Computed values

formula  system  method  remark  energy with the rutile-structured bulk (P42/mnm) taken as zero [meV per cation]  excess energy of the underlying bulk polymorph over bulk rutile (P42/mnm) [meV per cation]
unsupported (111) thin film of brookite-phase TiO2 with 6 cation layers  hkl relative to a 9.2 Å × 5.4 Å × 5.1 Å cell, unpassivated  one-shot HSE06 on r2SCAN+rVV10 orbitals and geometries  not checked against measurements; these methods wrongly put other TiO2 phases below rutile  123.9  -42.7